Computed values

Calculations on CsRb$_{2}$Bi$_{3}$Te$_{2}$SSe$_{3}$ (Cm) with DFT-LDA (remark: doubtful: it includes the strain energy of another functional's geometry) yield an energy of mixing from Cs3Bi3Te2SSe3 and Rb3Bi3Te2SSe3 in the Cm structure of 1.911 meV/atom.